Calculated properties

## monoclinic ordered LaAl0.25In0.75Se2 in Cm
TM results
remark: doubtful: it includes the strain energy of another functional's geometry
mixing energy relative to LaInSe2 and LaAlSe2 in the Pmc21 structure: 2.718 meV atom⁻¹

## monoclinic ordered LaAl0.75In0.25Se2 in Cm
GGA-PBEsol results
mixing energy relative to LaInSe2 and LaAlSe2 in the Pmc21 structure: 1.776 meV atom⁻¹

## La2AlInSe4 in Pm
r2SCAN0 results
remark: doubtful: it includes the strain energy of another functional's geometry
mixing energy relative to LaInSe2 and LaAlSe2 in the Pmc21 structure: 9.085 meV atom⁻¹